Computed values

crystal, symmetry, case, method, remark, result
tetragonal Pb2HfTiO6, "I4mm, tetragonal", at 2.5 GPa, HSE03, -, computed electronic band gap 3.24 eV
α-PbO, "P4/nmm, tetragonal", -, rev-vdW-DF2, -, Voigt–Reuss–Hill shear modulus 11.51 GPa; VRH Young's modulus 30.35 GPa; Hill-averaged Poisson ratio 0.318
RuCoNi2, R3m, -, MACE-MPA-0 (machine-learned potential), -, C11 382.4 GPa; C12 181.5 GPa; C13 113.0 GPa; C33 458.9 GPa; C44 35.52 GPa
tetragonal CuZnO2, "P4/nmm, tetragonal", -, SCAN, -, average DOS within approximately ±0.4 eV of the Fermi level 0.281 states/eV per atom
trigonal ordered In0.5Ga0.5N, "P3m1, trigonal", biaxially strained by -2.4% in the (0001) plane, DFT-PBEsol, -, unit-cell parameter a 3.274 Å; unit-cell edge length c 11.16 Å; ρ 6.816 g/cm^3; ⟨dNN⟩ 1.995 Å; shortest Ga–neighbor distance in the first coordination shell 1.913 Å; largest Ga–ligand distance in the first coordination shell 1.990 Å
monoclinic In3As2Sb, "Cm, monoclinic", "50% unlike-species pairs, Cm ordering", PBE+D2, doubtful: it includes the strain energy of another functional's geometry, E_f 0.10 eV per atom
tetragonal BaAl2HfO6, "P4/mmm, tetragonal", -, DFT-PBE, -, ρ 7.214 g/cm^3; ⟨dNN⟩ 2.011 Å; unit-cell parameter a 3.775 Å; unit-cell edge length c 7.524 Å; average Ba-site bond length (12 nearest neighbors) 2.814 Å
orthorhombic CsRbPdBr5Cl, "Imm2, orthorhombic", -, rev-vdW-DF2, doubtful, effective mass of electrons 0.48 m_e